{"compound": "CoNi9Cu2", "space_group": "P4/mmm", "method": "DFT (r2SCAN)", "distance between the nearest cobalt and nickel atoms [Å]": 2.45, "NN Ni–Ni separation [Å]": 2.45, "distance between the nearest nickel and copper atoms [Å]": 2.47}
{"compound": "TiNi6Zn5", "space_group": "P2/m, monoclinic", "method": "DFT (r2SCAN)", "ħω_p [eV]": 3.67, "rms Fermi velocity ⟨v_F²⟩^(1/2) [×10⁵ m/s]": 4.08, "ρ0λ product [×10⁻¹⁶ Ω m²]": 16.5, "minimum unscreened plasma frequency [eV]": 2.77, "ωp,max [eV]": 4.77, "best-axis ρλ [×10⁻¹⁶ Ω m²]": 10.4}
{"compound": "TaNb2Rh", "space_group": "P4_2/mmc, tetragonal", "method": "DFT (r2SCAN)", "450 nm reflectance [%]": 66, "550 nm reflectance [%]": 66, "633 nm reflectance [%]": 65, "650 nm reflectance [%]": 66}
{"compound": "SrAgBrCl2", "space_group": "P2_1/m, monoclinic", "method": "r2SCAN+rVV10 shifted to the HSE06 gap", "n∞": 1.77, "ion-clamped dielectric constant": 3.13, "refractive index at a wavelength of 589 nm": 1.80, "zero-frequency electronic birefringence Δn(0)": 0.068, "birefringence Δn at 589 nm": 0.077, "νd": 34}
{"compound": "Bi2HfF11", "space_group": "Ibam", "method": "DFT (r2SCAN)", "wavelength of the dip in R(λ) [nm]": 550, "dip reflectivity R_dip [%]": 3}
{"compound": "LaPtBi2", "space_group": "P4/nmm, tetragonal", "method": "r2SCAN+rVV10", "interband contribution to ε2 at 3 eV": 12, "interband contribution to ε2 at 5 eV": 7.9}
{"compound": "MnFe5", "space_group": "Cmmm", "method": "DFT (r2SCAN)", "Bader partial charge averaged over Mn sites [e]": 0.25, "Bader partial charge averaged over Fe sites [e]": -0.05}
{"compound": "Co3Si4", "space_group": "C2/m", "method": "DFT (r2SCAN)", "Co 3d electron count per atom (filled states)": 8.0, "centre of gravity of the occupied Co 3d states with respect to the Fermi energy [eV]": -2.21, "Si 3p electron count per atom (filled states)": 2.7, "centre of gravity of the occupied Si 3p states with respect to the Fermi energy [eV]": -4.25}